Relaxed structures from a DFT study of an N vacancy near the interface of Al2SiO5 on GaN(0001)

They can include metastable forms and reference structures, such as a clean host or a free molecule. Learned potentials proposed many of the starting structures, and made any amorphous part.

A reaction's end (Al30Ga75H5N74O76Si15, charge +2), relaxed in HSE06:
275
Lattice="11.4785 0 0 -0.4415 11.47 0 0.5053 -0.5656 23.5528" pbc="T T T"
N 3.581 0.921 0.038
N 7.228 8.596 0.041
N 0.996 10.127 0.048
N 0.463 1.663 0.073
N 2.691 3.958 0.093
N 8.069 5.548 0.084
N 10.286 7.836 0.067
N 9.376 10.864 0.09
Ga 8.442 0.724 0.463
Ga 5.38 1.492 0.487
Ga 7.561 3.73 0.532
Ga 3.634 7.531 0.511
Ga 5.843 9.829 0.54
Ga 10.673 3.007 0.616
Ga 4.504 4.511 0.571
Ga 1.414 5.296 0.611
Ga 9.871 5.996 0.594
Ga 6.685 6.819 0.609
Ga 0.588 8.322 0.646
Ga 2.822 10.546 0.573
Ga 2.244 2.192 0.671
Ga 8.928 9.056 0.688
Ga -0.325 11.369 0.682
N 8.458 0.683 2.467
N 5.387 1.444 2.482
N 7.591 3.737 2.515
N 3.611 7.559 2.526
N 5.843 9.878 2.521
N 2.756 10.616 2.55
N 2.283 2.188 2.629
N 10.678 2.973 2.604
N 4.501 4.492 2.554
N 1.422 5.292 2.577
N 9.824 6.03 2.567
N 6.716 6.803 2.579
N 0.56 8.333 2.589
N 8.938 9.07 2.624
N -0.349 11.373 2.636
Ga 0.522 1.701 3.14
Ga 8.885 2.465 3.15
Ga 9.324 10.859 3.079
Ga 6.698 0.181 3.152
Ga 3.645 0.913 3.183
Ga 5.824 3.228 3.151
Ga 2.746 4.006 3.181
Ga 11.145 4.771 3.196
Ga 8.04 5.524 3.164
Ga 4.937 6.286 3.154
Ga 1.887 7.059 3.219
Ga 10.28 7.802 3.204
Ga 7.137 8.584 3.175
Ga 4.078 9.331 3.158
Ga 1.016 10.105 3.216
H 10.073 0.584 4.78
N 6.686 0.182 5.125
N 3.607 0.93 5.149
N 8.929 2.446 5.126
N 5.833 3.23 5.118
N 2.725 3.976 5.147
N 11.15 4.742 5.149
N 8.051 5.533 5.13
N 4.942 6.29 5.122
N 7.164 8.617 5.14
N 4.075 9.345 5.131
N 9.426 11.095 5.103
N 1.864 7.063 5.17
N 10.276 7.846 5.162
N 1.01 10.131 5.173
Ga 5.37 1.47 5.784
Ga 2.344 2.219 5.831
Ga 10.662 3.003 5.803
Ga 7.587 3.758 5.765
Ga 4.512 4.513 5.771
Ga 1.435 5.277 5.798
Ga 9.816 6.03 5.772
Ga 6.697 6.796 5.76
Ga 3.642 7.565 5.794
Ga 0.568 8.341 5.832
Ga 8.899 8.988 5.821
Ga 5.815 9.865 5.794
Ga 2.784 10.608 5.827
Ga 0.234 -0.071 5.895
Ga 8.351 0.74 5.868
N 5.374 1.469 7.723
N 10.701 2.974 7.723
N 7.602 3.738 7.709
N 4.501 4.516 7.717
N 1.435 5.28 7.734
N 9.833 6.047 7.704
N 6.708 6.809 7.704
N 3.644 7.567 7.735
N 8.937 9.122 7.722
N 5.823 9.876 7.738
N 11.58 -0.076 7.801
N 8.479 0.697 7.765
N 2.295 2.209 7.77
N 0.57 8.371 7.772
N 2.75 10.62 7.781
Ga 8.05 5.543 8.309
Ga 6.69 0.197 8.374
Ga 3.641 0.922 8.425
Ga 0.527 1.716 8.428
Ga 8.928 2.49 8.395
Ga 5.819 3.256 8.372
Ga 2.754 4.023 8.404
Ga 11.157 4.774 8.364
Ga 4.944 6.287 8.404
Ga 1.892 7.062 8.394
Ga 10.284 7.828 8.367
Ga 7.144 8.589 8.367
Ga 4.069 9.325 8.438
Ga 9.347 10.888 8.432
Ga 1.008 10.135 8.498
N 8.072 5.552 10.224
N 6.704 0.232 10.279
N 8.95 2.5 10.336
N 5.813 3.273 10.309
N 11.164 4.759 10.299
N 1.888 7.059 10.316
N 10.301 7.819 10.286
N 7.146 8.576 10.293
N 3.635 0.923 10.379
N 0.502 1.704 10.363
N 2.737 4.013 10.359
N 4.939 6.264 10.354
N 4.068 9.302 10.38
N 9.312 10.872 10.387
N 0.976 10.179 10.483
Ga 2.289 2.215 10.903
Ga 7.594 3.804 10.865
Ga 9.827 6.045 10.854
Ga 6.719 6.782 10.892
Ga 0.575 8.327 10.95
Ga 5.84 9.884 10.912
Ga 8.435 0.721 10.972
Ga 5.401 1.477 10.953
Ga 10.698 3.018 10.999
Ga 1.426 5.308 10.975
Ga 8.91 9.03 10.999
Ga 11.486 -0.054 11.061
Ga 4.498 4.515 11.058
Ga 3.63 7.522 11.114
Ga 2.815 10.596 11.127
H 9.054 8.697 12.483
O 6.032 10.346 12.611
O 7.575 3.832 12.705
O 9.793 5.676 12.686
O 6.855 6.41 12.669
O 0.946 8.199 12.742
O 8.353 1.087 12.83
O 5.46 1.826 12.802
O 2.234 2.092 12.751
O 11.087 0.385 12.896
O 11.109 3.166 12.882
O 4.157 4.16 12.917
O 1.17 5.458 12.863
O 3.552 7.06 12.878
O 3.304 10.45 12.882
Al 7.119 2.265 13.424
Al 0.617 1.785 13.528
Al 11.124 4.839 13.509
Al 8.203 5.433 13.512
Al 3.867 2.237 13.612
Al 2.162 6.632 13.806
Al 9.507 0.183 13.891
O 8.154 10.087 14.017
Si 6.468 10.074 14.101
Si 0.557 8.817 14.182
Al 6.362 7.041 14.278
O 1.341 10.198 14.445
Si 2.872 10.796 14.382
Si 4.288 4.757 14.452
O 10.501 8.866 14.481
O 3.457 0.894 14.646
O 8.134 7.027 14.611
O 5.953 8.645 14.614
O 5.573 5.594 14.827
O 8.823 4.474 14.855
Al 8.844 8.624 14.861
O 7.139 2.41 15.092
O 4.106 3.246 15.136
O 2.962 5.501 15.106
O 1.173 7.539 15.067
O 6.495 -0.286 15.162
O 0.79 1.737 15.196
O 11.213 5.268 15.278
O 9.734 0.765 15.46
O 3.566 10.286 15.836
Si 9.787 4.772 16.044
Al 0.116 6.775 16.429
O 8.617 9.213 16.43
Al 5.626 -0.38 16.645
Al 1.097 0.87 16.592
Si 6.705 2.441 16.587
O 5.343 1.518 16.843
Al 3.681 2.396 16.752
O 10.117 3.406 16.9
O 0.789 10.618 16.89
Al 9.51 1.338 17.016
O 1.755 3.526 17.005
Al 2.773 5.038 16.977
O 9.697 6.132 16.957
O 6.623 3.888 17.238
O 2.724 1.001 17.308
O 1.471 6.196 17.421
O 11.179 8.179 17.379
Al 2.671 10.652 17.384
O 7.806 1.619 17.544
Al 11.71 3.262 17.748
O 4.019 3.887 17.741
O 3.897 6.614 17.709
O 6.709 6.785 17.76
Si 8.151 9.694 17.84
O 6.542 10.127 17.768
O 11.308 1.402 17.895
Si 0.413 9.445 17.963
O 9.383 -0.287 18.227
Al 8.436 6.743 18.228
O 2.04 9.068 18.186
O 4.226 10.805 18.205
Al 2.418 7.337 18.447
Si 5.318 6.898 18.541
Al 5.566 4.083 18.597
O 8.447 8.447 18.84
O 11.328 4.089 19.238
Al 5.446 10.061 19.212
O 11.266 10.201 19.211
Al 10.762 0.145 19.251
O 8.84 5.322 19.277
O 4.962 8.301 19.308
Al 7.536 1.724 19.39
O 9.154 2.552 19.502
O 5.377 5.579 19.564
O 6.196 2.815 19.653
Si 9.752 4.1 19.689
O 7.105 0.073 19.966
O 2.069 6.97 20.052
O 10.684 0.899 20.906
O 5.353 10.024 21.08
O 1.743 -0.373 21.332
O 1.417 2.563 21.321
O 10.101 3.83 21.322
O 2.323 4.721 21.309
O 9.392 7.296 21.318
O 7.645 1.953 21.364
O 4.605 2.605 21.43
O 6.35 7.483 21.353
O 2.929 9.041 21.376
O 8.04 9.851 21.367
Al 9.423 2.147 21.512
Si 6.233 2.926 21.504
Al 0.457 4.226 21.531
O 6.689 4.467 21.518
Al 5.661 5.863 21.495
O 0.305 6.029 21.483
Si 2.407 6.35 21.489
O 4.043 6.67 21.516
Al 4.611 8.425 21.495
O 0.229 8.649 21.469
Si 6.754 10.799 21.471
Al 7.926 8.13 21.679
Al 0.824 0.991 21.754
Al 3.047 3.204 21.79
Si 1.521 9.586 21.816
Si 10.88 7.312 21.858
H 4.036 0.363 22.572
H 8.536 4.992 22.617
H 9.884 10.218 22.624
N 7.17 -0.348 23.256
N 9.459 1.929 23.427
N 6.308 2.685 23.43
N 2.312 6.516 23.374
N 11.689 4.166 23.512
N 5.468 5.708 23.537
N 4.629 8.734 23.49
